First-principles data

Within r2SCAN+U, La₂TiVO₆(010) (space group P2₁/c) (O-terminated, with O and La beneath) is found to have a local magnetic moment of the topmost V atoms of 2.04 μ_B.
Within r²SCAN, TlEuMo₂O₈(100) (space group P4/nnc) (terminated by 2 O, with 2 O and TlEuMo₂ beneath) is found to have a local magnetic moment of the topmost Eu atoms of 6.00 μ_B.